Q: What does optB88-vdW give for a sheet of SSe$_3$W$_2$ (No. 12) (N = 2 layers)?
A: The harmonic average of the effective mass of holes over crystal directions is 1.095 m_e.

Q: What does WC give for GeSi$_9$Sn$_2$ (No. 8) (remark: doubtful: the gap is so narrow that the bands may be inverted)?
A: The harmonic average of the effective mass of holes over crystal directions is 0.167 m_e.

Q: What does PBE give for C$_2$Ge$_3$O$_2$S$_2$Si (No. 1) (remark: doubtful)?
A: The harmonic average of the effective mass of holes over crystal directions is 1.887 m_e.

Q: What does PBE give for Ti2GeO6 (C2) (remark: doubtful)?
A: The harmonic average of the effective mass of holes over crystal directions is 2.748 m_e.

Task: estimate the GFN1-xTB (tight binding) result for GeHfN$_8$Si$_4$ (No. 6) (remark: doubtful).
Answer: harmonic average of the effective mass of holes over crystal directions 2.449 m_e

Task: estimate the LDA result for AlAsINa (No. 69).
Answer: harmonic average of the effective mass of holes over crystal directions 0.919 m_e

Q: What does rev-vdW-DF2 give for PbSnBr4 (C2/m) (remark: doubtful)?
A: The harmonic average of the effective mass of holes over crystal directions is 2.005 m_e.

Q: What does PBEsol give for α-molybdenum ditelluride?
A: The harmonic average of the effective mass of holes over crystal directions is 1.471 m_e.